Task: estimate the r2SCAN+rVV10 result for a Cl atom (bonded to Hf; one of 3 alike) of intact adsorbed HfCl4 on fluorinated monoclinic HfO2(-111) with a surface F density of 18.3 × 10¹⁴ cm⁻² (surface coverage 0.76 nm⁻²) (remark: the surface is metastable, as it has a lower form; partly dissociated, with a bond stretched by over 18%; a bond of the surface opens).
Answer: bond distance R(Cl–Hf) 2.31 Å and z − z(top heavy atom of the adsorbate-free surface) 1.8 Å

Q: What does r2SCAN+rVV10 give for a Cl atom (in Cl2Hf; bonded to Hf; one of 2 alike) of the adsorbed product of the step N-H* + N-HfCl3* → (N)2HfCl2* + HCl (earlier: HfCl4 binds at N-H and loses Cl as HCl) on (0001) face of beta-Si3N4 bearing 6.0 NH2 and 6.0 NH species per square nanometre (surface coverage 0.67 nm⁻²) (remark: the product may have lower forms)?
A: The bond distance R(Cl–Hf) is 2.43 Å and the z − z(top heavy atom of the adsorbate-free surface) is 2.7 Å.

Task: estimate the r2SCAN+rVV10 result for a Cl atom (in Cl3Hf; bonded to Hf; accepting an H bond from N; one of 3 alike) of the adsorbed product of the step N-H* + HfCl4 → N-HfCl3* + HCl on θ-TaN(0001), with a full layer of NH in the places of the next N (coverage 1.12 per nm²) (remark: an idealized termination; the product may have lower forms).
Answer: bond distance R(Cl–Hf) 2.41 Å, H···A distance as acceptor A in N–H···A 2.24 Å and z − z(top heavy atom of the adsorbate-free surface) 2.9 Å

Q: What does r2SCAN+rVV10 give for a Cl atom (in Cl3Hf; bonded to Hf, and to Cu of the surface; one of 2 alike) of the adsorbed product of the step HfCl4 → HfCl3* + Cl* on clean (111)-oriented Cu2O surface (surface coverage 0.81 nm⁻²) (remark: another termination may be more stable; the surface is metastable, as it has a lower form; the product may have lower forms)?
A: The bond distance R(Cl–Hf) is 2.59 Å, the interatomic distance of the Cl-Cu bond (adsorbate to substrate) is 2.14 Å and the z − z(top heavy atom of the adsorbate-free surface) is 1.5 Å.